With r2SCAN+rVV10, we obtain for Bi<sub>6</sub>MnSe<sub>10</sub> in No. 166 an effective valence band density of states (300 K) of 1.6e+19 cm⁻³, a splitting between the top valence band and the next same-spin band of 0.00 eV and an energy distance to the opposite-spin VBM of 0.02 eV.
With r2SCAN meta-GGA, we obtain for Y6CmO12 in R-3 an effective valence band density of states (300 K) of 7.9e+20 cm⁻³, a splitting between the top valence band and the next same-spin band of 0.00 eV and an energy distance to the opposite-spin VBM of 0.04 eV.
Calculations on LaMnFeO<sub>5</sub> in No. 55 with r2SCAN+U yield an effective valence band density of states (300 K) of 2.5e+19 cm⁻³, a splitting between the top valence band and the next same-spin band of 0.09 eV and an energy distance to the opposite-spin VBM of 0.66 eV.
Calculations on K<sub>2</sub>CoSnO<sub>4</sub> in No. 82 with r2SCAN+U yield an effective valence band density of states (300 K) of 4.4e+20 cm⁻³, a splitting between the top valence band and the next same-spin band of 0.23 eV and an energy distance to the opposite-spin VBM of 0.20 eV.
Calculations on NaCeCu<sub>2</sub>Cl<sub>8</sub> in No. 2 with r2SCAN+U yield an effective valence band density of states (300 K) of 3e+20 cm⁻³, a splitting between the top valence band and the next same-spin band of 0.18 eV and an energy distance to the opposite-spin VBM of 0.50 eV.
With r2SCAN+U+rVV10, we obtain for TlCuVCl5 in C2/c an effective valence band density of states (300 K) of 2e+20 cm⁻³, a splitting between the top valence band and the next same-spin band of 0.00 eV and an energy distance to the opposite-spin VBM of 0.24 eV.
With r2SCAN+U, we obtain for Fr<sub>2</sub>AgNiF<sub>6</sub> in No. 139 an effective valence band density of states (300 K) of 6.8e+19 cm⁻³, a splitting between the top valence band and the next same-spin band of 0.52 eV and an energy distance to the opposite-spin VBM of 0.25 eV.
Calculations on Li5AmO6 in C2/m with r2SCAN meta-GGA yield an effective valence band density of states (300 K) of 1.4e+20 cm⁻³, a splitting between the top valence band and the next same-spin band of 0.82 eV and an energy distance to the opposite-spin VBM of 0.60 eV.
Calculations on Li2TlCrF6 in C2/c with r2SCAN+U yield an effective valence band density of states (300 K) of 3e+20 cm⁻³, a splitting between the top valence band and the next same-spin band of 0.00 eV and an energy distance to the opposite-spin VBM of 1.00 eV.
Calculations on K<sub>2</sub>MnCr<sub>2</sub>Se<sub>6</sub> in No. 12 with r2SCAN+rVV10 yield an effective valence band density of states (300 K) of 8.3e+19 cm⁻³, a splitting between the top valence band and the next same-spin band of 0.00 eV and an energy distance to the opposite-spin VBM of 0.14 eV.
Calculations on YPaV<sub>2</sub>O<sub>8</sub> in No. 119 with r2SCAN meta-GGA yield an effective valence band density of states (300 K) of 3.5e+20 cm⁻³ and a splitting between the top valence band and the next same-spin band of 0.11 eV.
Calculations on Na<sub>2</sub>MgUSe<sub>4</sub> in No. 10 with r2SCAN+rVV10 yield an effective valence band density of states (300 K) of 2.1e+20 cm⁻³, a splitting between the top valence band and the next same-spin band of 0.40 eV and an energy distance to the opposite-spin VBM of 1.27 eV.
With r2SCAN+rVV10, we obtain for CeSI in Pbca an effective valence band density of states (300 K) of 7.8e+20 cm⁻³, a splitting between the top valence band and the next same-spin band of 0.00 eV and an energy distance to the opposite-spin VBM of 1.29 eV.
Calculations on Ca<sub>2</sub>V<sub>3</sub>O<sub>8</sub> in No. 12 with r2SCAN+U yield an effective valence band density of states (300 K) of 2.8e+20 cm⁻³, a splitting between the top valence band and the next same-spin band of 0.03 eV and an energy distance to the opposite-spin VBM of 1.67 eV.
Calculations on Sr<sub>6</sub>Cr<sub>2</sub>RuO<sub>12</sub> in No. 2 with r2SCAN+U yield an effective valence band density of states (300 K) of 7.8e+19 cm⁻³, a splitting between the top valence band and the next same-spin band of 0.01 eV and an energy distance to the opposite-spin VBM of 0.48 eV.
With r2SCAN+U, we obtain for double perovskite Sm<sub>2</sub>NiMnO<sub>6</sub> an effective valence band density of states (300 K) of 5.5e+19 cm⁻³, a splitting between the top valence band and the next same-spin band of 0.00 eV and an energy distance to the opposite-spin VBM of 0.45 eV.
With r2SCAN+rVV10, we obtain for LiTlNpCl<sub>6</sub> in No. 163 an effective valence band density of states (300 K) of 2.9e+20 cm⁻³, a splitting between the top valence band and the next same-spin band of 0.00 eV and an energy distance to the opposite-spin VBM of 0.27 eV.
Calculations on Ba3Mo2O2(PO4)4 in P-1 with r2SCAN+U yield an effective valence band density of states (300 K) of 3.3e+20 cm⁻³, a splitting between the top valence band and the next same-spin band of 0.01 eV and an energy distance to the opposite-spin VBM of 1.06 eV.
With r2SCAN+U, we obtain for MgMn<sub>5</sub>Cr(PO<sub>4</sub>)<sub>6</sub> in No. 1 an effective valence band density of states (300 K) of 2.2e+20 cm⁻³, a splitting between the top valence band and the next same-spin band of 0.13 eV and an energy distance to the opposite-spin VBM of 0.06 eV.
With r2SCAN+U, we obtain for Tl2UI2Br4 in C2/m an effective valence band density of states (300 K) of 2.1e+20 cm⁻³, a splitting between the top valence band and the next same-spin band of 0.00 eV and an energy distance to the opposite-spin VBM of 0.42 eV.
With r2SCAN+U, we obtain for Cd<sub>5</sub>V<sub>3</sub>O(PO<sub>4</sub>)<sub>6</sub> in No. 15 an effective valence band density of states (300 K) of 9.1e+20 cm⁻³, a splitting between the top valence band and the next same-spin band of 0.00 eV and an energy distance to the opposite-spin VBM of 0.71 eV.
Calculations on CuNiV<sub>4</sub>O<sub>12</sub> in No. 5 with r2SCAN+U yield an effective valence band density of states (300 K) of 6.2e+20 cm⁻³, a splitting between the top valence band and the next same-spin band of 0.49 eV and an energy distance to the opposite-spin VBM of 0.43 eV.
With r2SCAN+U, we obtain for Gd5V2O12 in C2 an effective valence band density of states (300 K) of 1.9e+20 cm⁻³, a splitting between the top valence band and the next same-spin band of 1.00 eV and an energy distance to the opposite-spin VBM of 1.03 eV.
Calculations on Sr<sub>2</sub>MnPdO<sub>6</sub> in No. 148 with r2SCAN+U yield an effective valence band density of states (300 K) of 3.5e+20 cm⁻³, a splitting between the top valence band and the next same-spin band of 0.06 eV and an energy distance to the opposite-spin VBM of 0.04 eV.